Calculated properties

At the r2SCAN+rVV10 level, a 5-atom Co cluster on monolayer MoTe2 (lowest heaped or upright form) (remark: an atom lies within the surface) shows a minimum Co-Co interatomic distance in the cluster of 2.26 Å, a minimum distance to surface Mo atoms of 2.37 Å, a Bader charge transfer from the cluster to the support (positive when the cluster loses electrons) of 0.30 e, a Hirshfeld net spin population N↑ − N↓ of the cluster of 7.6 Bohr magnetons and a cluster–substrate binding energy excluding the relaxation of the detached cluster (positive = bound) of 5.12 eV.